Computed values

[r2SCAN+D3(BJ)] monoclinic ordered Bi2Se1.5S0.5Te in Pm: average bond length from Se to its 3 closest atoms = 2.865 Å, average bond length from S to its 3 closest atoms = 2.755 Å